Simulation summary

MnTh3Sb4N2 (P4/nmm) | DFT (r2SCAN) | lead of parallel spins over the best other order: -313 meV per magnetic atom
Li5Cr3O8 (F222) | DFT (r2SCAN) | lead of parallel spins over the best other order: 21 meV per magnetic atom
MnFe2O4 (manganous ferrite) (Ima2) | r²SCAN+U | lead of parallel spins over the best other order: -235 meV per magnetic atom
WPaRb2O6 (I4/mmm) | r²SCAN+U | lead of parallel spins over the best other order: -23.7 meV per magnetic atom
ZnCuKF6 (R-3) | DFT (r2SCAN) | lead of parallel spins over the best other order: -41.2 meV per magnetic atom
CdNi2O4 (I41/a) | r²SCAN+U | lead of parallel spins over the best other order: 6 meV per magnetic atom
MnNiSe2 (Pmma) | r²SCAN+rVV10 | lead of parallel spins over the best other order: -97 meV per magnetic atom
Ba2NiFeO6 (P4/mmm) | DFT (r2SCAN) | lead of parallel spins over the best other order: 55 meV per magnetic atom
MnCoCs2F6 (Fm-3m) | r²SCAN+rVV10 | lead of parallel spins over the best other order: -55 meV per magnetic atom
MnNiK2Cl6 (P4/mbm) | r²SCAN+U+rVV10 | lead of parallel spins over the best other order: -87 meV per magnetic atom
Rh2MnMg (Fm-3m) | DFT (r2SCAN) | lead of parallel spins over the best other order: -147 meV per magnetic atom
CrPbRb2Br6 (P-1) | r²SCAN+rVV10 | lead of parallel spins over the best other order: -2.8 meV per magnetic atom
scheelite-type OsRbO4 | DFT (r2SCAN) | lead of parallel spins over the best other order: -8.3 meV per magnetic atom
Mn5Co4S8Cl2 (P-4m2) | r²SCAN+rVV10 | lead of parallel spins over the best other order: -209 meV per magnetic atom
CrLaS3 (Pnma) | DFT (r2SCAN) | lead of parallel spins over the best other order: -4 meV per magnetic atom
Fe3NiLi2F12 (P2) | r²SCAN+U | lead of parallel spins over the best other order: -24 meV per magnetic atom
K2BaCrCl6 (P-1) | r²SCAN+rVV10 | lead of parallel spins over the best other order: -6 meV per magnetic atom
hexagonal cobaltous oxide | r²SCAN+U | lead of parallel spins over the best other order: -55.7 meV per magnetic atom
BaCr2F7 (C2) | DFT (r2SCAN) | lead of parallel spins over the best other order: 2 meV per magnetic atom
MnLi2S2 (I212121) | DFT (r2SCAN) | lead of parallel spins over the best other order: -123 meV per magnetic atom
IrVSi (Pnma) | DFT (r2SCAN) | lead of parallel spins over the best other order: -110 meV per magnetic atom
K4ScCr2F12 (Fdd2) | r²SCAN+U | lead of parallel spins over the best other order: -6 meV per magnetic atom
FeMn2Cl7 (P1) | r²SCAN+rVV10 | lead of parallel spins over the best other order: -152 meV per magnetic atom
FeRhO3 (R-3) | r²SCAN+rVV10 | lead of parallel spins over the best other order: -153 meV per magnetic atom
MnSbS2Cl (Pnma) | r²SCAN+rVV10 | lead of parallel spins over the best other order: -67.3 meV per magnetic atom
FeMnO3 (Cc) | r²SCAN+U | lead of parallel spins over the best other order: -133 meV per magnetic atom
FeKTe2 (C2/m) | DFT (r2SCAN) | lead of parallel spins over the best other order: -361 meV per magnetic atom
VSiF6 (R-3) | r²SCAN+U (remark: the magnetic order is undecided) | lead of parallel spins over the best other order: 0.0 meV per magnetic atom
FeCsO2 (Pnma) | r²SCAN+U | lead of parallel spins over the best other order: -362 meV per magnetic atom
V2O3F (Imma) | r²SCAN+U+rVV10 | lead of parallel spins over the best other order: 20 meV per magnetic atom
FeTiAs (I4/mmm) | DFT (r2SCAN) (remark: the magnetic order is undecided) | lead of parallel spins over the best other order: 3 meV per magnetic atom
AlMn9 (Pmc21) | DFT (r2SCAN) (remark: the magnetic order is undecided) | lead of parallel spins over the best other order: -131 meV per magnetic atom